Computed values

| Crystal | Space group | Theory | Remark | Energy of formation [eV/atom] |
|---|---|---|---|---|
| ordered Mg0.5Zn0.5O | P3m1 | rVV10 | doubtful: it includes the strain energy of another functional's geometry | -2.2 |